DFT results

* the reaction Ru(CH3C(CH)CHC(CH2)CH3)(dmpd)* → Ru(dmpd)* + CH3C(CH)CHC(CH2)CH3* on Ru(0001), dmpd: 2,4-dimethylpentadienyl: r²SCAN+rVV10//rev-vdW-DF2 (remark: the same calculation in rev-vdW-DF2 missed its lab check) Ea from the adsorbed reactant 0.46 eV